Calculated properties

Formula, Symmetry, Functional, Remark, Energy relative to the I4mm order with 50% unlike pairs [meV/atom]
V5W3Pd4, Imm2, optB88-vdW, doubtful: it includes the strain energy of another functional's geometry, -74.93